We ran DFT-r2SCAN on polar orthorhombic (Pca21) Hf0.5Zr0.5O2 with Y on 6.25% of the cation sites and F on 3.12% of the anion sites (stress-free, one quasi-random Hf15Zr15Y2O62F2 cell) (remark: not checked against measurements) and found that its bulk modulus K (VRH) is 208 GPa and its G_H is 107 GPa. We ran r2SCAN+rVV10 on monolayer SnTe in the SnS structure (at +4% strain along the armchair axis with the other axis held, uniform polarization reversal at fixed lattice) (remark: not checked against measurements) and found that its ferroelectric switching barrier is 61.88 meV per 4-atom cell. When the reaction Si-O + H2O → Si-OH + H-O of one molecule with one Si-O bond in OSG (SiCOH) with two methyl groups per three Si atoms (modeled as Si27C18O45H54) (at one 1.63 Å bond picked as typical, with the attacked Si bonded to 3 O and 1 C, and the leaving O to 2 Si at an angle of 145° to the bond) is calculated with r2SCAN+rVV10 (remark: this method missed its lab check on reaction energies; the glass is a bond-switching model), the ΔE_r with respect to the isolated gas molecule and the empty glass host (exothermic if < 0) is -0.07 eV. We ran DD-PBE0 on HSE06 geometries on the Se–vacancy pair (V_Si–Se_Si) in Si (charge +1, spin 1/2, about Cs symmetry, nucleus: Se with 3 Si at 2.43 to 2.44 Å, part of the defect, 3.9 Å from the atom with the most spin) (remark: rough, as it's sensitive to the k-mesh; the isotropic part lacks core polarization) and found that its selenium-77 isotropic hfcc is 22.0 MHz and its anisotropic ⁷⁷Se hyperfine coupling constant b (A∥ = a + 2b) is 0.80 MHz. We ran DFT-r2SCAN on the Σ7 (21-30)[0001] symmetric tilt grain boundary in hcp Zr (remark: r2SCAN puts another bulk phase lower; a lower structure may exist; may depend on the cell's size) and found that its site-to-nucleus distance of the largest interstitial site is 2.27 Å. We ran DFT-r2SCAN on Rh3Te8 in R-3 (r2SCAN structure) (remark: without dispersion, so weakly bound layers or chains may lie too far apart) and found that its average Fermi velocity is 4.44 ×10⁵ m/s. We ran PBE0-D3(BJ)//ωB97X-D3(BJ) on the process GaClI2(g) + e⁻ → GaI2(g) + Cl⁺(g) + 2e⁻ (remark: not checked against measurements) and found that its thermochemical threshold E_th(0 K) is 16.88 eV. When an O atom (of a hydroxyl; neighbours Ga at 2.04 Å (which has 5 O), In at 2.09 Å (6 O); H at 0.982 Å; 0.98 Å from the defect) at interstitial H (charge +1; as a hydroxyl; nearest metals In at 2.7 Å, Ga at 2.7 Å, In at 2.7 Å, Ga at 2.8 Å and In at 2.9 Å) in non-crystalline In-Ga oxide of metal composition In:Ga = 1:1 (1 eV broadening, energy scale calibrated to ZnO's measured peak) is calculated with r2SCAN with a full core hole (remark: not checked against measurements; a learned potential made the glass; includes a lasting rearrangement of the glass), the O K-edge absorption cross section at the 1st of 3 peaks is 0.45 Mb, the cross section at the 2nd of 3 maxima in the O K-edge NEXAFS is 0.98 Mb and the O K-edge XANES intensity at the top of peak 3 of 3 (as a cross section) is 1.29 Mb. When the P-N pair (P_Si–N_O) in α-quartz SiO2 in P3221, No. 154 (charge -1, spin 1/2, about C1 symmetry, nucleus: N with 1 P at 1.56 Å and 1 Si at 1.63 Å, part of the defect, 1.56 Å from the atom with the most spin) is calculated with r2SCAN on HSE06 geometries (remark: this charge is never the stable one), the C_Q(¹⁴N) is 2.20 MHz and the atomic spin population (Voronoi partitioning) is 0.044 electrons. When interstitial Cr diffusion in ZnO (path: the lowest for long-range travel within one plane, charge +3) is calculated with DFT-r2SCAN (remark: the supercell may bias an open shell's anisotropy; not checked against measurements), the strain derivative of the migration barrier for biaxial strain in the (001) plane (tensile positive) is -16 meV/%, the lower limit over orientations of the slope of hopping barrier versus tensile strain, uniaxial loading along [100] is -39 meV/% and the largest (most positive) strain coefficient of the migration energy among orientations, under uniaxial tension along [100] is 19 meV/%. When the reaction Mo(OH)Cl4* + H* → MoCl4* + H2O* on Mo(110) is calculated with r2SCAN+rVV10//rev-vdW-DF2 (remark: the same calculation in rev-vdW-DF2 missed its lab check; only an estimate, as no saddle converged), the reaction barrier referenced to the separately adsorbed reactants is 0.92 eV. When the reaction BCl3 → BCl2* + Cl* (dissociative adsorption) on clean (111) surface of Cu (0.88 nm² cell) is calculated with rev-vdW-DF2//r2SCAN+rVV10 (remark: not checked against measurements), the reactant adsorption energy (negative if bound) is -0.34 eV, the reaction energy ΔE, separated reactants → product is -0.52 eV and the energy change from the separated reactants to the product, at the best site located is -0.62 eV.